{"compound": "a-InGaZnO₄ (cooling rate 270 K/ps)", "system": "24 Zn atoms, pristine, quenched model 3", "method": "LAK on r2SCAN geometries", "remark": "such values missed their lab check; a learned potential made the glass", "mean size of the quadrupole coupling C_Q of ⁶⁷Zn (over all) [MHz]": 23.3, "mean size of the quadrupole coupling C_Q of ⁶⁷Zn (over the 18 bonded to 4 O) [MHz]": 21.9, "mean size of the quadrupole coupling C_Q of ⁶⁷Zn (over the 5 bonded to 5 O) [MHz]": 23.2}